Calculated properties

With r2SCAN (VASP, unrelaxed, k points: 4), we obtain for a-Ti₀.₃₃Si₀.₆₇/Si interface model 4 with Ga_Si in plane 2 (site 2, 4 Si in the first shell) a dopant segregation energy referenced to the bulk of -0.43 eV and an electron SBH shift of 0.501 eV.

With r2SCAN-D4 (Psi4), we obtain for H2(H3C)Si-OH an energy change on reaction with one fluorine atom of -1.264 eV.